Simulation summary

formula  space group  system  theory  ΔH<sub>f</sub> [eV per atom]  expt.
YScInN<sub>3</sub>  I4mm  -  PET-OMAD-S (machine-learned potential)  -1.2  -
wurtzite indium(III) antimonide  -  -  PET-OMAD-S (machine-learned potential)  -0.1  InSb (zincblende, F-43m): formation enthalpy -30.5 kJ/mol (300 K)
Cu<sub>2</sub>WS<sub>2</sub>Se<sub>2</sub>  P2  2D slab, 1 layer  PBE+D3(BJ)  -0.2  -
VSn4S10  C2/m  sheet, 1 layer  PBE+D3(BJ)  -0.5  -